DFT results

## B35 CoSn (101̄0)/orthorhombic NiSi (001), lattice match 2
r2SCAN+rVV10 results
work of separation: 3.20 J/m2
minimum interfacial distance: 2.11 Å
contact potential Vc: -0.160 eV

## Pnma SrCaSn(100) on I-42d CuBSe2(103)
r2SCAN+rVV10 with HSE06 band edges results
barrier height for holes going from SrCaSn to CuBSe₂: 0.832 eV
barrier height for electrons going from CuBSe₂ to SrCaSn: -0.893 eV